{"compound": "bare (0001)-oriented β-Si₃N₄ surface", "system": "C atom (in C4H9Si; bonded to 3 H and Si) of reacted SiMe4 (split into C4H9Si (on Si) and 3 × H (on N)), surface coverage 0.67 nm⁻²", "method": "PBEsol ΔSCF on r2SCAN+rVV10 geometries", "remark": "not checked against measurements; the surface is metastable, as it has a lower form; other products may be lower", "core-level C 1s binding-energy shift (relative to C bonded to 3 H and Si in gaseous SiMe4) [eV]": 0.12}
{"compound": "clean Co(0001)", "system": "C atom (bonded to H, O and C, and to Co of the surface) of intact adsorbed butanal, surface coverage 1.19 nm⁻²", "method": "r2SCAN ΔSCF on r2SCAN+rVV10 geometries", "remark": "not checked against measurements", "core-level C 1s binding-energy shift (relative to C bonded to H, O and C in gaseous butanal, after adding the adsorbate-free surface's work function) [eV]": -4.01, "initial-state part of the C 1s shift (relative to C bonded to H, O and C in gaseous butanal, after adding the adsorbate-free surface's work function) [eV]": 0.52, "final-state (screening) part of the C 1s shift (relative to C bonded to H, O and C in gaseous butanal, after adding the adsorbate-free surface's work function) [eV]": -4.53}
{"compound": "SiO₂ on (11̄00) 4H-SiC", "system": "C atom (bonded to 1 C at 1.29 Å and 2 Si at 1.84 to 1.86 Å; bonded to the added C; 0.7 Å into the amorphous SiO2 from the interface) at interstitial C (charge +2; 1.6 Å into the amorphous SiO2 from the interface) in a stack", "method": "r2SCAN ΔSCF on HSE06 geometries", "remark": "atoms' shifts narrowly missed their lab check; one small model of the interface; includes a wider rearrangement of the stack; atoms move off their sites", "C 1s core-level shift relative to the same atom in the defect-free structure [eV]": 0.16}
{"compound": "chlorinated α-Al2O3(0001), with 5.1 terminal Cl and 5.1 bridging OH per nm²", "system": "C atom (in C9H21O3Ti; bonded to H, O and 2 C; one of 3 alike) of the adsorbed product of the step O-H* + Ti(OiPr)4 → O-Ti(OiPr)3* + iPrOH, coverage 0.73 per nm²", "method": "r2SCAN ΔSCF on r2SCAN+rVV10 geometries", "remark": "not checked against measurements; the product may have lower forms", "core-level C 1s binding-energy shift (relative to C bonded to H, O and 2 C in gaseous Ti(OiPr)4) [eV]": 1.38, "initial-state part of the C 1s shift (relative to C bonded to H, O and 2 C in gaseous Ti(OiPr)4) [eV]": 2.28, "final-state (screening) part of the C 1s shift (relative to C bonded to H, O and 2 C in gaseous Ti(OiPr)4) [eV]": -0.90}
{"compound": "clean surface of InGaZnO₄ in the amorphous phase", "system": "C atom (in a molecule with no bond to the surface; bonded to 3 H and Si; C-Si 1.90 Å) of intact adsorbed SiMe4, surface coverage 0.86 nm⁻²", "method": "r2SCAN ΔSCF on r2SCAN+rVV10 geometries", "remark": "not checked against measurements; one small patch, and a learned potential made the glass", "core-level C 1s binding-energy shift (relative to C bonded to 3 H and Si in gaseous SiMe4) [eV]": 0.54, "initial-state part of the C 1s shift (relative to C bonded to 3 H and Si in gaseous SiMe4) [eV]": 2.00, "final-state (screening) part of the C 1s shift (relative to C bonded to 3 H and Si in gaseous SiMe4) [eV]": -1.46}
{"compound": "pristine (1̄11) facet of m-ZrO₂", "system": "C atom (bonded to 3 H and Si; one of 3 alike) of intact adsorbed SiMe3(NMe2), surface coverage 0.75 nm⁻²", "method": "HSE06 ΔSCF on r2SCAN+rVV10 geometries", "remark": "not checked against measurements", "C 1s core-level shift relative to C bonded to 3 H and one Si in gas-phase SiMe3(NMe2) [eV]": 0.17}
{"compound": "hydroxylated rutile SnO2(110), with 4.7 terminal OH and 4.7 bridging OH per nm²", "system": "C atom (in C4H10Ga; bonded to 2 H, C and Ga; one of 2 alike) of the adsorbed product of the step O-H* + GaEt3 → O-GaEt2* + C2H6, coverage 0.78 per nm²", "method": "HSE06 ΔSCF on r2SCAN+rVV10 geometries", "remark": "not checked against measurements; the product may have lower forms", "C 1s CLS relative to C bonded to 2 H, C and Ga in gas-phase TEGa [eV]": -0.82}
{"compound": "O-precovered Ru(0001) (0.25 ML, hcp sites, 2×2)", "system": "C atom (bonded to 2 H and 2 C; one of 2 alike) of intact adsorbed BuSH, surface coverage 0.99 nm⁻²", "method": "RPBE ΔSCF on r2SCAN+rVV10 geometries", "remark": "not checked against measurements; the hole is probably overscreened in this small cell", "core-level C 1s binding-energy shift (relative to C bonded to 2 H and 2 C in gaseous BuSH, the lower in binding energy of 2 such, after adding the adsorbate-free surface's work function) [eV]": -0.78}
{"compound": "hexagonal La₂O₃(0001) hydroxylated to 10.0 OH groups/nm²", "system": "C atom (bonded to H and 2 C; one of 3 alike) of intact adsorbed pyridine, surface coverage 0.83 nm⁻²", "method": "PBEsol ΔSCF on r2SCAN+rVV10 geometries", "remark": "not checked against measurements; one of several forms of this termination; the surface is metastable, as it has a lower form; a little less sure, as it converged slowly", "core-level C 1s binding-energy shift relative to C bonded to H and 2 C in gaseous pyridine, a mean over 3 such atoms [eV]": -1.04}
{"compound": "pristine (001) facet of m-HfO₂", "system": "C atom (in C4H10Al; bonded to 2 H, C and Al, and to Hf of the surface) of reacted AlEt3 (split into C4H10Al (on Hf and O) and C2H5 (on Hf)), surface coverage 0.95 nm⁻²", "method": "PBEsol ΔSCF on r2SCAN+rVV10 geometries", "remark": "not checked against measurements; the surface is metastable, as it has a lower form; other products may be lower", "binding-energy shift ΔE_B of the C 1s level relative to C with 2 H, C and Al as neighbors in gaseous Et3Al [eV]": -0.47}
{"compound": "gaseous ethyldimethylamine (NEtMe2)", "system": "C atom (bonded to 3 H and N; one of 2 alike), one molecule in free space", "method": "all-electron r2SCAN ΔSCF on r2SCAN+rVV10 geometries", "ΔBE(C 1s) vs. gas-phase CH₄ (reference C bonded to 4 H) [eV]": 0.31}
{"compound": "clean W(110)", "system": "C atom (bonded to 2 H and 2 C; C-C 1.52 Å) of intact adsorbed BuNH2, surface coverage 0.88 nm⁻²", "method": "r2SCAN ΔSCF on r2SCAN+rVV10 geometries", "remark": "not checked against measurements", "core-level C 1s binding-energy shift (relative to C bonded to 2 H and 2 C in gaseous BuNH2, 1.52 and 1.52 Å from its heavy neighbours, after adding the adsorbate-free surface's work function) [eV]": -0.62, "initial-state part of the C 1s shift (relative to C bonded to 2 H and 2 C in gaseous BuNH2, 1.52 and 1.52 Å from its heavy neighbours, after adding the adsorbate-free surface's work function) [eV]": 1.29, "final-state (screening) part of the C 1s shift (relative to C bonded to 2 H and 2 C in gaseous BuNH2, 1.52 and 1.52 Å from its heavy neighbours, after adding the adsorbate-free surface's work function) [eV]": -1.91}
{"compound": "SiO₂(101) (α-cristobalite) with 4.9 Si-H per nm²", "system": "C atom (in C5H9O2; bonded to H, O and 2 C) of reacted acetylacetone (enol) (turned into C5H9O2 (with H from the slab, on Si)), surface coverage 0.61 nm⁻²", "method": "PBEsol ΔSCF on r2SCAN+rVV10 geometries", "remark": "not checked against measurements; other products may be lower", "C 1s XPS chemical shift with respect to the C atom of gaseous acetylacetone that is bonded to O and 2 C and lies 1.25, 1.43 and 1.50 Å from its non-hydrogen neighbours [eV]": -0.89}
{"compound": "clean Mo(110)", "system": "C atom (in C2H6N; bonded to 3 H and N; one of 2 alike) of the adsorbed product of the step Hf(NMe2)4 → Hf(NMe2)3* + NMe2*, surface coverage 0.89 nm⁻²", "method": "PBEsol ΔSCF on r2SCAN+rVV10 geometries", "remark": "not checked against measurements; the product may have lower forms", "core-level C 1s binding-energy shift (relative to C bonded to 3 H and N in gaseous Hf(NMe2)4, a mean over 8 such atoms, after adding the adsorbate-free surface's work function) [eV]": -0.80}
{"compound": "F-terminated Si(100)-(2×1) (one F per dimer atom)", "system": "C atom (in C9H17N2Zr; bonded to H, 2 C and Zr; one of 5 alike) of reacted ZrCp(NMe2)3 (split into C9H17FN2Zr (with F from the slab, on F) and C2H6N (on Si)), surface coverage 0.85 nm⁻²", "method": "r2SCAN ΔSCF on r2SCAN+rVV10 geometries", "remark": "not checked against measurements; other products may be lower", "C 1s BE shift referenced to C bonded to H, 2 C and Zr in gas-phase ZrCp(NMe2)3 [eV]": 0.35, "initial-state part of the C 1s shift (relative to C bonded to H, 2 C and Zr in gaseous ZrCp(NMe2)3) [eV]": 1.29, "final-state (screening) part of the C 1s shift (relative to C bonded to H, 2 C and Zr in gaseous ZrCp(NMe2)3) [eV]": -0.94}
{"compound": "clean Ni(111)", "system": "C atom (in C6H18N3Ti; bonded to 3 H and N; one of 6 alike) of the adsorbed product of the step Ti(NMe2)4 → Ti(NMe2)3* + NMe2*, surface coverage 1.20 nm⁻²", "method": "RPBE ΔSCF on r2SCAN+rVV10 geometries", "remark": "not checked against measurements; the product may have lower forms; the hole is probably overscreened in this small cell; a charge-transfer final state, so the main line may lie higher", "core-level C 1s binding-energy shift (relative to C bonded to 3 H and N in gaseous Ti(NMe2)4, a mean over 8 such atoms, after adding the adsorbate-free surface's work function) [eV]": 0.14}